According to HSE, Ge on Ga's site next to a vacancy of Ga in wurtzite GaN (P63mc) (charge 0, spin 1, about C1 symmetry, nucleus: Ga with 4 N at 1.92 to 1.95 Å, 1.93 Å from the atom with the most spin) (remark: the isotropic part lacks core polarization) has a ⁶⁹Ga isotropic hyperfine coupling of -48.1 MHz and a dipolar hyperfine coupling T(⁶⁹Ga) (A∥ = A<sub>iso</sub> + 2T) of 1.52 MHz.